{"formula": "L21 MnNi2Al(110)", "case": "film thickness 6.1 Å", "xc": "DFT-PBEsol", "⟨dNN⟩ [Å]": 2.426, "film thickness t from the outermost nuclear positions [Å]": 4.135, "shortest interatomic distance [Å]": 2.371}
{"formula": "epsilon-FeSi", "sg": "P213", "case": "(001) surface, 4.4 Å film", "xc": "DFT-PBEsol", "remark": "doubtful", "⟨dNN⟩ [Å]": 2.297, "film thickness t from the outermost nuclear positions [Å]": 2.922, "shortest interatomic distance [Å]": 2.283}
{"formula": "alpha-AgF2", "case": "sheet, number of layers: 1", "xc": "r2SCAN+D3(BJ)", "⟨dNN⟩ [Å]": 2.087, "thickness excluding van der Waals radii [Å]": 1.821, "unit-cell edge length a [Å]": 3.778, "b-axis length [Å]": 5.935}
{"formula": "WGeSi(100)", "sg": "I4mm", "case": "film thickness 9.8 Å", "xc": "DFT-PBEsol", "⟨dNN⟩ [Å]": 2.591, "film thickness t from the outermost nuclear positions [Å]": 8.340, "shortest interatomic distance [Å]": 2.518}
{"formula": "wurtzite GaN", "sg": "P63mc", "case": "(10-10) surface, 11.2 Å film", "xc": "DFT-PBE", "⟨dNN⟩ [Å]": 1.911, "film thickness t from the outermost nuclear positions [Å]": 9.270, "shortest interatomic distance [Å]": 1.829}
{"formula": "zinc-blende BAs(110)", "case": "film thickness 15.2 Å", "xc": "DFT-r2SCAN", "⟨dNN⟩ [Å]": 2.049, "film thickness t from the outermost nuclear positions [Å]": 13.87, "shortest interatomic distance [Å]": 1.999}
{"formula": "Ce2TeI2", "sg": "R-3m", "case": "sheet, number of layers: 1", "xc": "PBE+D3(BJ)", "⟨dNN⟩ [Å]": 3.148, "thickness excluding van der Waals radii [Å]": 7.678, "unit-cell edge length a [Å]": 4.349}
{"formula": "intermetallic CoFe(110)", "sg": "Pm-3m", "case": "film thickness 5.9 Å", "xc": "DFT-PBEsol", "⟨dNN⟩ [Å]": 2.385, "film thickness t from the outermost nuclear positions [Å]": 3.991, "shortest interatomic distance [Å]": 2.347}
{"formula": "hafnium tin selenide (HfSnSe4)", "sg": "I4_1/a", "case": "(001) face, film thickness 13.7 Å", "xc": "DFT-PBEsol", "⟨dNN⟩ [Å]": 2.622, "film thickness t from the outermost nuclear positions [Å]": 13.05, "shortest interatomic distance [Å]": 2.604}
{"formula": "yttrium tantalum oxide (YTaO4)", "sg": "I-4m2", "case": "(100) face, film thickness 4.0 Å", "xc": "DFT-PBE", "⟨dNN⟩ [Å]": 1.968, "film thickness t from the outermost nuclear positions [Å]": 3.104, "shortest interatomic distance [Å]": 1.835}
{"formula": "Hf2P2S(10-11)", "sg": "P-3m1", "case": "film thickness 6.2 Å", "xc": "DFT-PBE", "⟨dNN⟩ [Å]": 2.457, "film thickness t from the outermost nuclear positions [Å]": 5.178, "shortest interatomic distance [Å]": 2.342}
{"formula": "B20 MnSi(001)", "case": "film thickness 4.5 Å", "xc": "DFT-PBEsol", "⟨dNN⟩ [Å]": 2.333, "film thickness t from the outermost nuclear positions [Å]": 2.983, "shortest interatomic distance [Å]": 2.302}
{"formula": "SrZn2Ag", "sg": "P4/mmm", "case": "(110) surface, 7.3 Å film", "xc": "DFT-PBEsol", "⟨dNN⟩ [Å]": 2.794, "film thickness t from the outermost nuclear positions [Å]": 5.795, "shortest interatomic distance [Å]": 2.553}
{"formula": "As2Se2S", "case": "sheet", "xc": "DFT-PBE", "⟨dNN⟩ [Å]": 2.346, "thickness excluding van der Waals radii [Å]": 3.008, "unit-cell edge length a [Å]": 4.486, "b-axis length [Å]": 12.67, "mean interatomic distance between selenium and its 2 nearest neighbouring atoms [Å]": 2.449, "mean interatomic distance between sulfur and its 2 nearest neighbouring atoms [Å]": 2.291}
{"formula": "niobium molybdenum selenide (NbMoSe4)", "sg": "Pmma", "case": "sheet, N = 2 layers", "xc": "PBE+D3(BJ)", "⟨dNN⟩ [Å]": 2.550, "thickness excluding van der Waals radii [Å]": 9.708, "average interlayer spacing [Å]": 6.301}
{"formula": "P-AuBr", "case": "sheet, N = 5 layers", "xc": "PBE+D3(BJ)", "remark": "doubtful", "⟨dNN⟩ [Å]": 2.487}